{"formula": "PtCsF₆", "case": "(112̄0)-cut slab, about 8 Å thick (on the ordered crystal's own axes)", "xc": "r²SCAN", "work function [eV]": 8.22}
{"formula": "AuKCl₂", "sg": "P6₃/mmc", "case": "(112̄0) facet, 12.4 Å film", "xc": "MS1", "ionization energy [eV]": 5.95}
{"formula": "CuScOS", "sg": "P4/nmm", "case": "(101) facet, 9.9 Å film", "xc": "LDA", "remark": "doubtful: the cells may differ in a second way, such as a distortion that only some of them made, so their differences needn't come from the stated change", "theoretical band gap [eV]": 1.24}
{"formula": "monoclinic cesium trichlorostannate", "case": "(001) facet, 7.7 Å film", "xc": "PBEsol", "surface energy [J/m2]": 0.06}
{"formula": "Rb2OsF6", "sg": "Fm-3m", "case": "neutral F interstitial, 36-atom cell", "xc": "r²SCAN", "remark": "doubtful: the cells may differ in a second way, such as a distortion that only some of them made, so their differences needn't come from the stated change", "density of states within about 0.4 eV of the Fermi level [states/eV per atom]": 0.172}
{"formula": "Zr₃GeO", "sg": "Cmcm", "case": "(110) facet, 10.1 Å film", "xc": "r²SCAN", "density of states within about 0.2 eV of the Fermi level [states/eV per atom]": 0.673}
{"formula": "Mo₅W₂Nb₅", "sg": "C2/m", "case": "neutral niobium vacancy (V_Nb) (next to 6 Mo, 6 Nb and 2 W), 36-atom cell, from the pure elements", "xc": "PET-OMAD-S (machine-learned potential)", "defect formation energy [eV]": 3.59}
{"formula": "CoMnB₂", "sg": "Pmc2₁", "case": "neutral manganese vacancy (V_Mn), 32-atom cell", "xc": "r²SCAN", "mean outward shift of the defect site's first shell of neighbours [Å]": -0.046, "largest shift of a host atom [Å]": 0.099}
{"formula": "Ga₃In₂P₃S₃", "sg": "Pm", "case": "neutral gallium vacancy (V_Ga) (next to 4 P), 33-atom cell", "xc": "r2SCAN+D4", "theoretical widest gap near the Fermi level [eV]": 1.369, "theoretical gap between filled and empty levels [eV]": 0.000}
{"formula": "Zn₈AuAg₃Zr₄", "sg": "Imm2", "xc": "HSEsol", "remark": "doubtful: it includes the strain energy of another functional's geometry", "energy of mixing from ZrAuZn2 and ZrAgZn2 in the Cmcm structure [meV/atom]": 1.394}
{"formula": "Pb4Se3Te", "sg": "P21/m", "case": "(001) surface, 10.1 Å film", "xc": "PBEsol", "ionization energy [eV]": 4.68}
{"formula": "PtTiZrHfS₈", "sg": "P2/m", "xc": "r2SCAN+rVV10", "energy of formation [eV/atom]": -1.40}
{"formula": "ordered Ga₃.₅Al₀.₅N₃P", "sg": "Pm", "case": "neutral gallium vacancy (V_Ga) (site 4 of 5), 32-atom cell", "xc": "HSE06", "theoretical widest gap near the Fermi level [eV]": 0.637, "theoretical gap between filled and empty levels [eV]": 0.175, "net spin moment of the cell [μB]": 1, "largest spin moment on one atom [μB]": 0.546}
{"formula": "Sn₂CdPbTe₄", "sg": "C2/m", "case": "(010) facet, 4.4 Å film", "xc": "rev-vdW-DF2", "electron affinity [eV]": 3.83}
{"formula": "Hf₂Mg₃", "sg": "R3̄m", "xc": "r2SCAN+SOC", "density of states within about 0.4 eV of the Fermi level [states/eV per atom]": 0.587}
{"formula": "RhIr₃Y₂", "sg": "R3̄m", "case": "ruthenium replacing rhodium (Ru_Rh), 1 in 4", "xc": "LDA", "density of states within about 0.4 eV of the Fermi level [states/eV per atom]": 0.795}
{"formula": "VZrSe₄", "sg": "P2/m", "case": "arsenic replacing selenium (As_Se) (next to 1 V and 2 Zr), 25% As", "xc": "r²SCAN", "density of states within about 0.4 eV of the Fermi level [states/eV per atom]": 0.483, "spin polarisation near the Fermi level [%]": 44.88, "net spin moment of the cell [μB]": 0.606, "largest spin moment on one atom [μB]": 0.983}
{"formula": "L12 Pd₃Y", "sg": "Pm3̄m", "case": "(111) facet, 7.0 Å film", "xc": "MS1", "remark": "doubtful: it includes the strain energy of another functional's geometry", "surface energy [J/m2]": 1.47}
{"formula": "SrCa3O12", "sg": "C2", "xc": "HSE06", "theoretical band gap [eV]": 4.78}
{"formula": "SnHf₂S₆", "sg": "P3̄1m", "case": "two-dimensional crystal, 2 layers", "xc": "HSE12s", "electron affinity [eV]": 5.70}
{"formula": "GaCr₃V₄", "sg": "P4/mmm", "case": "neutral chromium antisite on the gallium site (Cr_Ga), 32-atom cell", "xc": "r²SCAN", "density of states within about 0.4 eV of the Fermi level [states/eV per atom]": 0.888}
{"formula": "Ti4MoRu3", "sg": "P4/mmm", "case": "Nb substituting for Ti (next to 8 Ru), 1 in 16", "xc": "HSEsol", "density of states within about 0.4 eV of the Fermi level [states/eV per atom]": 0.417}
{"formula": "MnRbFrF₆", "sg": "F4̄3m", "case": "neutral rubidium antisite on the francium site (Rb_Fr), 36-atom cell", "xc": "HSE06", "theoretical widest gap near the Fermi level [eV]": 5.520, "theoretical gap between filled and empty levels [eV]": 5.520, "net spin moment of the cell [μB]": 12, "largest spin moment on one atom [μB]": 2.675}
{"formula": "BiIn₂Te", "sg": "Cmcm", "case": "(001) facet, 6.1 Å film", "xc": "PET-OMat-S (machine-learned potential)", "surface energy [J/m2]": 0.12}
{"formula": "Pb₃S₂Se", "sg": "C2/c", "case": "(010) facet, 19.0 Å film", "xc": "r²SCAN", "mean distance to the nearest neighbour [Å]": 2.885, "distance between the film's outermost nuclei [Å]": 17.24, "shortest distance between two atoms [Å]": 2.776}
{"formula": "ordered InAs₀.₂Sb₀.₈", "sg": "Imm2", "case": "(010) facet, 11.4 Å film", "xc": "HSE06", "ionization energy [eV]": 4.92}
{"formula": "Cs2Ni3S4", "sg": "Fmmm", "case": "(110) surface, 10.1 Å film", "xc": "r²SCAN", "electron affinity [eV]": 3.50}
{"formula": "MgSrSi", "sg": "Pnma", "case": "(100) facet, 7.7 Å film", "xc": "r²SCAN", "electron affinity [eV]": 3.20}
{"formula": "Ba2UZnO6", "sg": "Fm-3m", "case": "V substituting for U, 1 in 4", "xc": "r²SCAN", "remark": "doubtful", "net spin moment of the cell [μB]": 1}
{"formula": "CoScC₂", "sg": "P4/nmm", "case": "(100) facet, 15.0 Å film", "xc": "HSE06", "density of states within about 0.2 eV of the Fermi level [states/eV per atom]": 0.142}
{"formula": "MoCoP", "sg": "Pnma", "case": "neutral Mo vacancy, 24-atom cell", "xc": "HSE06", "density of states within about 0.4 eV of the Fermi level [states/eV per atom]": 0.419}
{"formula": "Au₃GeSb", "sg": "P1̄", "case": "(010) facet, 6.2 Å film", "xc": "vdW-DF2", "density of states within about 0.2 eV of the Fermi level [states/eV per atom]": 0.424}